{"compound": "Ba4NiFeRe2O12", "space_group": "#166", "method": "r²SCAN", "magnetic moment [μB/atom]": 0.00}
{"compound": "Cs2KGaF6", "space_group": "#225", "system": "temperature: 300", "method": "Boltzmann equation in PET-MAD, on a structure that the potential relaxed and DFT didn't", "share of the lattice thermal conductivity that is tunnelling between modes at 300 K by the Boltzmann equation in a learned potential [%]": 10.69, "share of the heat-carrying phonons' scattering that is by four-phonon collisions at 300 K by the Boltzmann equation in a learned potential [%]": 30.8, "free path beyond which half of the heat is carried at 300 K by the Boltzmann equation in a learned potential [nm]": 11.1, "lattice thermal conductivity along a at 300 K by the Boltzmann equation in a learned potential [W/(m K)]": 1.40, "lattice thermal conductivity along b at 300 K by the Boltzmann equation in a learned potential [W/(m K)]": 1.40, "lattice thermal conductivity along c at 300 K by the Boltzmann equation in a learned potential [W/(m K)]": 1.40}
{"compound": "Ca2YS3", "space_group": "#164", "method": "r²SCAN+rVV10", "bulk modulus [GPa]": 75}
{"compound": "Ti2O2N", "space_group": "Pmmn", "method": "r²SCAN", "width of the hyperbolic range of photon energy [eV]": 0.00, "chroma C*": 9, "lightness L*": 51, "redness a*": 7, "yellowness b*": 5, "least plasma energy over polarisations [eV]": 2.06}
{"compound": "Sn2AsP", "space_group": "R3m", "method": "HSE", "magnetic moment [μB/atom]": 0.00}
{"compound": "Hf2TeO6", "space_group": "#14", "method": "r²SCAN+D4", "density [g/cm³]": 8.42}
{"compound": "Al3BC", "space_group": "#62", "method": "r²SCAN", "volume [Å³/atom]": 12.1}
{"compound": "Ca4ScN3", "space_group": "#166", "method": "r²SCAN, for the best-conducting or the mean polarisation", "photon energy at which transitions between bands give an ε2 of 1 for the best-conducting or the mean polarisation [eV]": 2.03, "energy of the lowest plasmon for the best-conducting or the mean polarisation [eV]": 1.31}
{"compound": "TiSn2O6", "space_group": "#136", "system": "temperature: 300", "method": "r²SCAN", "lattice thermal conductivity along c at 300 K by the Boltzmann equation in r2SCAN [W/(m K)]": 20.91}
{"compound": "CoNiGa8", "space_group": "#123", "method": "r²SCAN", "magnetic moment [μB/atom]": 0.00}
{"compound": "Cs4Cd2GeSiTe8", "space_group": "P-42m", "method": "r²SCAN+rVV10", "volume [Å³/atom]": 37.6}
{"compound": "TiV2Ni6", "space_group": "#71", "method": "r²SCAN", "formation energy [eV/atom]": -0.26}
{"compound": "TlAlO3", "space_group": "#62", "system": "temperature: 300, bands: hse06, carriers: electrons, doping: 19", "method": "derived from HSE06 and from r²SCAN's bands fitted to HSE06's (with spin-orbit coupling)", "calculated band gap with spin-orbit coupling [eV]": 2.06}
{"compound": "Mg2VO3", "space_group": "#70", "system": "temperature: 300, grain: 20, mass of: V, mass: 24.3", "method": "Boltzmann equation in r²SCAN+U, with V's mass set to 24.3", "mean width of the phonons, as a share of their frequency, at 300 K by the Boltzmann equation in r2SCAN+U, with one element's mass changed [%]": 0.54, "share of the heat-carrying phonons' scattering that is by four-phonon collisions at 300 K by the Boltzmann equation in r2SCAN+U, with one element's mass changed [%]": 6.8, "free path beyond which half of the heat is carried at 300 K by the Boltzmann equation in r2SCAN+U, with one element's mass changed [nm]": 49.3}
{"compound": "SrPd2Al2", "space_group": "P4/nmm", "system": "(103) surface", "method": "r²SCAN", "surface energy [J/m2]": 0.99}
{"compound": "TaNbV3Ge", "space_group": "#186", "method": "r²SCAN", "density [g/cm³]": 9.25, "energy above competing phases [meV/atom]": 56, "cohesive energy [eV/atom]": 5.66, "states at Fermi level [per eV per atom]": 1.05}